First-principles data

Hf3NbCN2 (Imm2), (010) surface, 9.0 Å film | DFT (r2SCAN) | density of states within about 0.2 eV of the Fermi energy: 0.518 states/eV per atom
In<sub>2</sub>NZr<sub>4</sub> (I4<sub>1</sub>/amd), (001) surface plane, 13.8 Å thick layer | r2SCAN+D3(BJ)-ATM+SOC | density of states within about 0.2 eV of the Fermi energy: 0.674 states/eV per atom
fluorite protactinium(IV) oxide, (110) surface plane, 7.6 Å thick layer | r2SCAN+SOC | density of states within about 0.2 eV of the Fermi energy: 1.194 states/eV per atom
Fe<sub>4</sub>Mn<sub>3</sub> (I4mm) | DFT (r2SCAN) (remark: doubtful) | density of states within about 0.2 eV of the Fermi energy: 0.902 states/eV per atom | spin polarization near the Fermi level: -16.07 % | maximum atom-resolved spin moment: 2.845 μ_B
Ca<sub>3</sub>GaIn, thin (001)-oriented layer, ~8 Å thick ({110} of the parent tetragonal lattice), outermost Ca replaced by Li | HISS | density of states within about 0.2 eV of the Fermi energy: 0.330 states/eV per atom
B<sub>4</sub>Sc (P4/mbm), (100) surface plane, 3.5 Å thick layer | DFT (r2SCAN) | density of states within about 0.2 eV of the Fermi energy: 0.240 states/eV per atom
AgCaSr (I4mm), (100) surface plane, 9.5 Å thick layer | DFT (LDA) | density of states within about 0.2 eV of the Fermi energy: 0.773 states/eV per atom
IrPdSi<sub>2</sub> (P2<sub>1</sub>/m) | DFT-PBEsol | density of states within about 0.2 eV of the Fermi energy: 0.230 states/eV per atom
Ti5TaN6 (C2/m), (010) surface, 9.0 Å film | vdW-DF-cx | density of states within about 0.2 eV of the Fermi energy: 0.385 states/eV per atom
Ca<sub>2</sub>Cu<sub>9</sub>Sc (C2/m), (100) surface plane, 4.1 Å thick layer | hybrid DFT (HSE06) (remark: doubtful) | density of states within about 0.2 eV of the Fermi energy: 0.439 states/eV per atom
Ba<sub>5</sub>Sr<sub>4</sub> (I4/mmm), (100) surface plane, 21.5 Å thick layer | HISS | density of states within about 0.2 eV of the Fermi energy: 1.198 states/eV per atom
AsNi<sub>5</sub>Zn<sub>2</sub> (I4/mmm) | r2SCAN+rVV10 | density of states within about 0.2 eV of the Fermi energy: 0.739 states/eV per atom
CoFe<sub>5</sub>Pt<sub>4</sub> (Pmmm), (110) surface plane, 6.5 Å thick layer | optB88-vdW | density of states within about 0.2 eV of the Fermi energy: 0.972 states/eV per atom | spin polarization near the Fermi level: -59.85 % | maximum atom-resolved spin moment: 3.024 μ_B
Ba2SnBi2 (P4/mbm), (100) surface, 8.4 Å film | r2SCAN+SOC (remark: doubtful) | density of states within about 0.2 eV of the Fermi energy: 0.630 states/eV per atom
NiRhY<sub>4</sub> (C2/c), (001) surface plane, 5.0 Å thick layer | DFT (r2SCAN) | density of states within about 0.2 eV of the Fermi energy: 0.920 states/eV per atom
TiTaMo3 (Fmm2) | DFT-PBEsol | density of states within about 0.2 eV of the Fermi energy: 0.904 states/eV per atom | Voigt–Reuss–Hill shear modulus: 81.44 GPa | Hill Young's modulus E<sub>H</sub>: 217.9 GPa | ν<sub>VRH</sub>: 0.338 | longitudinal wave velocity of the polycrystalline aggregate: 5.535 km/s | polycrystalline transverse sound velocity: 2.738 km/s
Ir<sub>2</sub>Sc<sub>3</sub>Zn (P4/mmm), (110) surface plane, 9.0 Å thick layer | hybrid DFT (HSE06) (remark: doubtful) | density of states within about 0.2 eV of the Fermi energy: 0.567 states/eV per atom
Mo<sub>3</sub>Ta<sub>3</sub>V<sub>2</sub> (Immm), (010) surface plane, 9.0 Å thick layer | DFT-PBEsol | density of states within about 0.2 eV of the Fermi energy: 0.940 states/eV per atom
Cu<sub>2</sub>Pt (I4<sub>1</sub>/amd), (001) surface plane, 22.3 Å thick layer | r2SCAN+SOC | density of states within about 0.2 eV of the Fermi energy: 0.497 states/eV per atom
La<sub>3</sub>ScZn<sub>4</sub> (P4/mmm) | DFT (r2SCAN) | density of states within about 0.2 eV of the Fermi energy: 1.040 states/eV per atom
Al<sub>6</sub>Co<sub>5</sub>Fe (Cmmm), (010) surface plane, 18.0 Å thick layer | HISS | density of states within about 0.2 eV of the Fermi energy: 0.169 states/eV per atom
C<sub>2</sub>TaW (P-6m2), (11-20) surface plane, 7.4 Å thick layer | r2SCAN+SOC | density of states within about 0.2 eV of the Fermi energy: 0.501 states/eV per atom
GaMgPd (I4mm) | rMS-RPBEl | density of states within about 0.2 eV of the Fermi energy: 0.278 states/eV per atom | Fermi velocity averaged over the Fermi surface: 8.710 10⁵ m/s
Co<sub>3</sub>SnTa<sub>2</sub>, thin (10-10)-oriented layer, thickness t ≈ 13 Å (ordered-cell indices), Ir substitution at the outermost Co sites | vdW-DF3-opt2 | density of states within about 0.2 eV of the Fermi energy: 1.208 states/eV per atom
MgTi2Ga2 (P4/mbm), (100) surface, 6.9 Å film | DFT-PBEsol | density of states within about 0.2 eV of the Fermi energy: 1.071 states/eV per atom
Hf2ZrN (Cmmm), (100) surface, 4.8 Å film | DFT-PBEsol | density of states within about 0.2 eV of the Fermi energy: 1.150 states/eV per atom
InLa<sub>2</sub>Zn<sub>2</sub> (P4/mbm), (100) surface plane, 14.4 Å thick layer | AM05 | density of states within about 0.2 eV of the Fermi energy: 0.860 states/eV per atom
TiV (P4/nmm) | DFT (LDA) | density of states within about 0.2 eV of the Fermi energy: 1.606 states/eV per atom | Fermi velocity averaged over the Fermi surface: 2.847 10⁵ m/s
Ti4RuFe3 (P4/mmm), (110) surface, 10.4 Å film | DFT-PBEsol | density of states within about 0.2 eV of the Fermi energy: 0.766 states/eV per atom
Ag<sub>3</sub>AuLa<sub>3</sub> (Imm2) | DFT-PBEsol | density of states within about 0.2 eV of the Fermi energy: 0.905 states/eV per atom | Voigt–Reuss–Hill shear modulus: 17.59 GPa | Hill Young's modulus E<sub>H</sub>: 47.60 GPa | ν<sub>VRH</sub>: 0.353 | longitudinal wave velocity of the polycrystalline aggregate: 2.981 km/s | polycrystalline transverse sound velocity: 1.422 km/s
Sc3NiGa3Ge2 (P-62m), (10-10) surface, 5.7 Å film | hybrid DFT (HSE06) | density of states within about 0.2 eV of the Fermi energy: 0.272 states/eV per atom
Co<sub>8</sub>Ga (I4/mmm) | SOGGA | density of states within about 0.2 eV of the Fermi energy: 1.017 states/eV per atom | spin polarization near the Fermi level: -59.79 % | maximum atom-resolved spin moment: 1.481 μ_B